DFT results

Q: What does LDA on r²SCAN+rVV10 geometries give for a proton sitting on O at the 180° domain wall parallel to (010) in the polar orthorhombic Pca2₁ phase of Hf0.5Zr0.5O2 (with the tetragonal pattern reversed and the polar layers in register, which is locally Pbca, cations ordered in planes that alternate along c, charge +1, defect at (0.25, 0.75, 0.25) of the non-polar parent's cell, 3-fold O site, one defect per 53 Å² of wall) (remark: not checked against measurements; uncorrected for its images' field, which can attract the wall)?
A: The defect–wall interaction energy, with attraction counted as positive is 0.016 eV and the magnitude of ΔE between the domains on either side of the wall is 0.001 eV.

Task: estimate the B3LYP-D4/C-PCM result for the transition state in the aqueous oxidation of the Si-H bond of SiH3-H by H2O2 (3 further explicit waters, etchant at 1 mol/L, one-step oxidation; at this point: Si-O forms, H-O forms, Si-H breaks and O-O breaks).
Answer: Si(central)–H(leaving) bond length 1.559 Å, abs(ν_imag) 663 1/cm, silicon–oxygen separation along the forming bond 1.853 Å and ∠(incoming group···central atom–leaving group) 62 °

Task: estimate the rev-vdW-DF2 result for the Cu_n cluster (n = 5) adsorbed on a 1T-phase HfS2 monolayer (unreacted with the surface) (remark: the same calculation in r2SCAN+rVV10 missed its lab check; the flat form isn't level).
Answer: energy of the heaped or upright form less the flat-lying form -0.29 eV

Q: What does PBEsol on HSE06 geometries give for an O_i-O_i pair in 4H-silicon carbide (4H polytype, charge -1, spin 1/2, about C1 symmetry, nucleus: C with 4 Si at 1.87 to 1.92 Å, 4.56 Å from the atom with the most spin) (remark: this charge is never the stable one)?
A: The carbon-13 contact hyperfine coupling is 18.8 MHz, the axial component b of the carbon-13 hyperfine tensor (A∥ = a + 2b) is 7.03 MHz and the N↑ − N↓ in the atom's Voronoi cell is 0.067 electrons.

Task: estimate the PBEsol (partly with r²SCAN force constants) + T-matrix and Boltzmann transport result for Al_B in cubic boron phosphide (neutral, 1e20 defects/cm³) (remark: the same calculation in r2SCAN missed its lab check).
Answer: phonon heat conductivity at a temperature of 200 K 378 W m⁻¹ K⁻¹, phonon heat conductivity at a temperature of 400 K 163 W m⁻¹ K⁻¹ and phonon heat conductivity at a temperature of 600 K 112 W m⁻¹ K⁻¹

Q: What does r²SCAN+rVV10 give for a Si dangling bond (backed by two Ge and one O) near the interface of HfO2/SiO2 on Si0.75Ge0.25(001) strained to Si (0.4 Å into the Si0.75Ge0.25 from interface 4, the lower (001) face of Si0.75Ge0.25 against SiO2, total charge 0, reaction: Si-H + H2O → Si-OH + H2) (remark: one path at one site in one model; not checked against measurements)?
A: The forward activation energy is 2.44 eV.

Task: estimate the ωB97M-V//ωB97X-D3(BJ) result for the gas-phase dissociative electron attachment e⁻ + Mo(NtBu)2Me2 → Mo(NtBu)Me2⁻ + NtBu (remark: not checked against measurements; a ground state's spin is unsure).
Answer: thermochemical reaction threshold ΔE(0 K) 4.12 eV

Task: estimate the harmonic transition-state theory on optB88-vdW//rev-vdW-DF2 result for dissociation of adsorbed TiI4 into TiI3* and I* on Al-terminated Al3Ti(110) (remark: the same calculation in rev-vdW-DF2 missed its lab check on barriers).
Answer: log10 kf(200 °C) in s⁻¹ 11.7, log10 kf(300 °C) in s⁻¹ 11.9, log10 kf(400 °C) in s⁻¹ 12.0, log₁₀(k_−1/s⁻¹), reverse step, per site with θ = 1 for each reacting adsorbate, T = 300 °C 10.5 and reactive sticking coefficient at 300 °C (log10) 0.0